DFT results

formula & symmetry & method & theoretical E$_{gap}$ [eV] & lab value \\
\hline
NaCaPt$_{2}$Cd & Pmmm & r2SCAN & 0.0 & - \\
KIn$_{4}$Cl$_{5}$ & Immm & r²SCAN+rVV10 & 1.8 & - \\
LiCa$_{4}$B$_{3}$N$_{6}$ & Im-3m & HSE06 & 3.4 & - \\
BN & P63/mmc & an optimally tuned hybrid & 5.9 & band gap = 6.4 eV (hexagonal, approximate) \\
CsKCdO$_{2}$ & C2/c & DD-r²SCANH with spin-orbit coupling & 3.8 & - \\
CsRbHgCl$_{4}$ & Ama2 & an optimally tuned hybrid with spin-orbit coupling & 6.3 & - \\
RbBe2F5 & C2 & HSE06 & 9.6 & - \\
Fe$_{6}$AlSi & P4/mmm & r2SCAN & 0.0 & - \\
Ra$_{2}$SrSi$_{2}$O$_{7}$ & P-42$_{1}$m & r2SCAN & 4.2 & - \\
RbCuO & I4/mmm & HSE06 & 2.7 & - \\
FeAlF$_{6}$ & R-3 & HSE06 & 5.6 & - \\
NiSi(BO3)2 & R-3 & r²SCAN+U & 4.5 & - \\
Rb$_{2}$MnTe$_{2}$ & Ibam & HSE06 & 3.1 & - \\
NaLi$_{2}$VO$_{4}$ & Pmn2$_{1}$ & HSE06 & 5.7 & - \\
ZnSO$_{4}$ (zinc sulfate) & I-4 & DD-r²SCANH with spin-orbit coupling & 9.6 & - \\
BaBi2O2F4 & I4/mmm & HSEsol & 4.0 & - \\